Simulation summary

compound; symmetry; system; method; result
GaO4ScZn; R3m; (0001)-plane biaxial strain: +1.2%; DFT (r2SCAN); calculated E_gap 2.9 eV
AsLaPd; I4_1md; -; BEEF-vdW; wavenumber of the lowest-lying optical phonon at the Brillouin zone centre (negative if imaginary) 41.56 1/cm
Hf2ZrSiC4; P3m1; P3m1 order with 10% unlike pairs; hybrid DFT (HSE06); cell volume per atom 15 Å^3/atom
Eu3SnSeTe3; R3m; -; hybrid DFT (HSE06); net magnetization 2.6 Bohr magnetons per atom